With r2SCAN, we obtain for a Mg_Nb center in hexagonal NbSi₂ (niobium disilicide) (#180) (Δμ_i ≤ 0 and vacancy E_f ≥ 0 as the only bounds on the rich limits, no limits from other compounds) (remark: not checked against measurements) a dissolution energy of Mg from bulk Mg (Nb-rich) of 3.01 eV and a dissolution energy of Mg from bulk Mg (Si-rich) of 1.40 eV.
Calculations on Ca on Ga's site next to a vacancy of O in β-Ga2O3 (C2/m) (on the O site with 3 Ga neighbours at a mean 1.91 Å and the Ga site with 6 O neighbours at a mean 2.00 Å, net spin 1 μB at charge 0 and 0 μB at charge -1, in a metastable form at charge -1) with HISS (remark: one charge is never the lowest (negative U); the host also self-traps holes; such values missed their lab check) yield a vertical transition energy for radiative hole capture, initial charge state -1 of 2.42 eV and a vertical valence-band-to-defect transition energy, initial charge 0 of 5.32 eV.
Calculations on an O atom (bonded to C; O-C 1.14 Å; one of 3 alike) of intact adsorbed Mo(CO)6 on pristine platinum (111) substrate (0.94 nm⁻² coverage) with r2SCAN on r2SCAN+rVV10 geometries (remark: at best metastable, as a reacted form is lower) yield a ground-state Bader charge of O of -1.11 e.
Calculations on Ge/Al(100) (single adatom) with r2SCAN+rVV10 (remark: not checked against measurements) yield an E_ad, free-atom reference (negative for exothermic adsorption) of -4.345 eV.
With HSE06, we obtain for a nearest-neighbor O_N–Vac_N pair in β-silicon nitride (at N sites with 3 Si neighbors (average 1.73 Å) and 3 Si neighbors (average 1.74 Å), spin moment 0 μB in the -2 charge state and 1 μB in the -3 charge state) a charge-state transition level (2-/3-) referenced to the VBM of 5.12 eV and a charge-state transition level (2-/3-) under the CBM of 0.64 eV.
With r2SCAN+rVV10 on rescaled r2SCAN geometries, we obtain for one Cl atom captured by the B monovacancy in hexagonal ZrB₂ (zirconium diboride) (#191) (Cl coordination: 3 B + 6 Zr, incl. E_f(V_B) vs. elemental B, Cl source: HCl, H₂ released) (remark: not checked against measurements) a solution energy without ZPE correction of 8.65 eV and an E_sol incl. r2SCAN ZPE of 8.65 eV.
With ωB97X-D3(BJ), we obtain for the product complex of the gas-phase protolysis MnCp2 + CH3OH → Mn(CH3O)Cp + CpH (sextet) a d(H–C) for the bond formed by the reaction of 1.11 angstrom and a Mayer bond order of the new H–C bond made by the reaction of 0.89.
With HSE06 + one-dimensional multiphonon theory, we obtain for a Ni_Si center in orthorhombic Si₂N₂O (disilicon dinitride oxide) (#36) (N↑ − N↓ equivalent to 4 μB at q = 0 and 3 μB at q = -1) (remark: the spin is unsure; from an extrapolated curve; near or past the s-wave limit, so it only shows fast capture; such values missed their lab check badly, and real capture can be far faster) a direct nonradiative multiphonon hole capture cross section at T = 300 K, initial charge state -1 of 4.1e-14 cm², a direct nonradiative multiphonon hole capture cross section at T = 150 K, initial charge state -1 of 7.6e-14 cm², a direct nonradiative multiphonon hole capture cross section at T = 450 K, initial charge state -1 of 3.1e-14 cm², a direct multiphonon hole capture coefficient at 300 K for the defect in charge state -1 of 3.2e-07 cm³/s and an E_a(σ_p) near 300 K, q = -1 before capture of -0.02 eV.
Calculations on Cr solute in cubic HfN (hafnium nitride) (#225) (Δμ_i ≤ 0 and vacancy E_f ≥ 0 as the only bounds on the rich limits, no limits from other compounds) with PBEsol on r2SCAN geometries (remark: not checked against measurements) yield a Hf-rich equilibrium activation enthalpy of interstitial diffusion, with its most stable site as the zero of energy of 6.13 eV and a N-rich equilibrium activation enthalpy of interstitial diffusion, with its most stable site as the zero of energy of 8.03 eV.
With DD-r2SCAN, we obtain for a Mo_Ti center in rutile (titanium dioxide) (N↑ − N↓ equivalent to 0 μB at q = +2 and 1 μB at q = +1) (remark: depends on the cell's size; the host also self-traps holes; such barriers missed their lab check, and real ones can be far lower) a classical hole-capture energy barrier from the crossing of the configuration-coordinate curves, initial charge +1 of 0.47 eV and a Marcus activation energy for hole capture by the defect in charge state +1 of 0.34 eV.
Calculations on the transition state of the gas-phase reaction Si(CH3)3(NHSi(CH3)3) + Si(NH2)(OSiH3)3 → Si(CH3)3(NH2) + Si(CH3)3(NHSi(OSiH3)3) (singlet path; second reactant: a molecular model of an amino group on oxide; surface modeled: silicon oxynitride) with ωB97X-D3(BJ) yield a magnitude of ν_imag of 61 cm-1 and a Hirshfeld partial charge summed over the first reactant's atoms of 0.13 e.
With LAK on r2SCAN geometries, we obtain for an O atom (bonded to 3 Ga; 3.36 Å from the defect) at an O vacancy (charge +2; the missing O was bonded to 1 Ga and 3 Zn; nearest metals Zn at 2.5 Å, Zn at 2.7 Å, Zn at 2.8 Å, Zn at 2.9 Å and Ga at 3.0 Å) in gallium zinc oxide (amorphous, 1 Ga per 2 Zn) (remark: such values missed their lab check; a learned potential made the glass; includes a lasting rearrangement of the glass) an electric quadrupole coupling constant C_Q of the O-17 nucleus of 5.60 MHz.
With DD-r2SCAN, we obtain for Ge on Zn's site in ZnTe (F-43m) (net spin 1 μB at charge +1 and 0 μB at charge 0) (remark: such values missed their lab check) a reorganization energy in charge state +1, from the optimized geometry of charge state 0 of 0.25 eV, a Huang-Rhys parameter for charge state +1, from the relaxed geometry of charge state 0 of 16, a ħΩ (charge +1, +1/0 configuration coordinate) of 14 meV, a reorganization energy in charge state 0, from the optimized geometry of charge state +1 of 0.27 eV, a Huang-Rhys parameter for charge state 0, from the relaxed geometry of charge state +1 of 18 and a ħΩ (charge 0, +1/0 configuration coordinate) of 14 meV.
With rev-vdW-DF2, we obtain for the reaction HfCpCl* → HfCl* + (Cp)* on Si-terminated HfSi(210) (axes b < c < a) (remark: this method missed its lab check; a much lower path may exist) an activation energy from the adsorbed reactant of 2.08 eV.
Calculations on an O atom (bonded to 3 In and 1 Ga; 3.78 Å from the defect) at an O vacancy holding one H (charge -1; as H on metal; the missing O was bonded to 1 In and 2 Ga; nearest metals Ga at 1.8 Å, Ga at 2.0 Å, In at 2.4 Å, Ga at 2.8 Å and In at 3.1 Å) in indium gallium oxide (amorphous, 2 In per 1 Ga) with r2SCAN (remark: such values missed their lab check; a learned potential made the glass; it may ionize in a larger cell; metals trap two of the electrons, and in HSE06 such forms are almost never as stable as charge +1) yield an electric quadrupole coupling constant C_Q of the O-17 nucleus of -2.07 MHz and an asymmetry parameter η of the electric field gradient tensor of 0.69.
Calculations on the gas-phase dissociation AsMe2(NEtMe) → AsMe2 + NEtMe with B2GP-PLYP-D3(BJ)//ωB97X-D3(BJ) (remark: not checked against measurements) yield a bond dissociation energy at 0 K of 2.40 eV.
With PBEsol ΔSCF on r2SCAN+rVV10 geometries, we obtain for a C atom (in C4CrO4; bonded to O and Cr, and to 2 Ir of the surface) of reacted Cr(CO)6 (split into C4CrO4 (on Ir), CO2 (with O from the slab, with no bond to the surface) and CO (on Ir)) on 0.25 ML O(fcc)/Ir(111)-(2×2) (0.98 nm⁻² coverage) (remark: its lab check passed, but had no case like this; other products may be lower) a C 1s core-level binding energy relative to E_F (calibrated against one experimental peak) of 285.79 eV.
With r2SCAN-D4//rev-vdW-DF2, we obtain for solid Fe(C5H6ClO2)3 (C5H6ClO2 has SMILES CC(=O)C(Cl)=C(C)[O-]) (molecular crystal, sp. gr. C2/c, Z(primitive) = 2) (remark: the same calculation in rev-vdW-DF2 missed its lab check on differences between like compounds) a sublimation energy excluding zero-point and thermal contributions of 140.5 kJ mol⁻¹, a molar enthalpy of sublimation at T = 298 K, taken as the electronic sublimation energy minus 2RT of 135.6 kJ mol⁻¹ and a D4 London dispersion contribution to the sublimation energy (no vibrations) of 88.4 kJ mol⁻¹.
Calculations on P42/nmc tetragonal ZrO₂ containing 3.12% silicon and 3.12% tin on the metal sites (no applied stress, one SQS realization with cell contents Zr₃₀SiSnO₆₄) with r2SCAN (remark: not checked against measurements) yield a min(a_pc, b_pc, c_pc) of 5.084 angstrom, an intermediate pseudocubic lattice parameter of 5.086 angstrom and a longest pseudocubic lattice parameter of 5.240 angstrom.
With ωB97M-V/SMD//B3LYP-D4, we obtain for Ge–O bond cleavage in Ge(OH)₃-OH via acid hydrolysis with H₃O⁺ in water (3 additional explicit H₂O, etchant at 1 mol L⁻¹, associative reaction path) (remark: this method missed its lab check; probably too high, as the hydronium must stay beside the bond) an electronic energy of the entrance-channel complex relative to the separated-reactant asymptote of -39.5 kJ mol⁻¹, an electronic energy of TS1 (Ge–O bond formation and H transfer) relative to the separated reactants of -22.8 kJ mol⁻¹, a relative electronic energy of the adduct intermediate (separated reactants set to zero) of -36.1 kJ mol⁻¹, an E_elec(TS2, Ge–O breaking and H transfer) − E_elec(separated reactants) of -21.6 kJ mol⁻¹ and an electronic energy of the exit-channel complex relative to the separated-reactant asymptote of -39.1 kJ mol⁻¹.
With r2SCAN, we obtain for a Zn atom (bonded to 4 O; 3.87 Å from the defect) at an O vacancy (charge 0; the missing O was bonded to 3 In and 1 Zn; nearest metals Zn at 1.8 Å, In at 1.8 Å, In at 2.5 Å, In at 2.7 Å and Zn at 3.8 Å) in indium zinc oxide (amorphous, 2 In per 1 Zn) (remark: such values missed their lab check; a learned potential made the glass) a C_Q(⁶⁷Zn) of 23.9 MHz and an asymmetry parameter η of the electric field gradient tensor of 0.47.
With r2SCAN, we obtain for a Zn atom (bonded to 5 O; to 4 O without the defect; 2.27 Å from the defect) at interstitial H (charge +1; as a hydroxyl; nearest metals Zn at 2.3 Å, Ga at 2.4 Å, In at 2.6 Å, Ga at 3.0 Å and In at 3.0 Å) in amorphous multicomponent oxide with In, Ga and Zn cations in a mole ratio of 3:2:1 (remark: not checked against measurements; a learned potential made the glass; without the cell's charged background, about 0.2 eV higher per unit of positive charge; with the core hole its sign may differ) an initial-state ΔBE(Zn 1s) vs. the Zn mean in the defect-free film of 0.05 eV and an initial-state Zn 1s core-level shift (CLS) from the same atom's binding energy in the pristine structure of 0.20 eV.
Calculations on a C atom (bonded to 3 C, and to W of the surface) of intact adsorbed benzaldehyde on pristine tungsten (110) substrate (0.88 nm⁻² coverage) with RPBE ΔSCF on r2SCAN+rVV10 geometries (remark: not checked against measurements) yield a core-level C 1s binding-energy shift (relative to C bonded to 3 C in gaseous benzaldehyde, after adding the adsorbate-free surface's work function) of -1.45 eV.
With RPBE//rev-vdW-DF2, we obtain for the surface reaction Ru(dmbd)(CO)₃* -> Ru(CH₃C(CH)C(CH₂)CH₃)(CO)₃* + H* over the (0001) facet of Ru precovered with 3.8 CO per nm² (1.59 nm² cell, dmbd: 2,3-dimethylbutadiene) an energy of the activated complex relative to the reactant in the gas phase of 0.33 eV.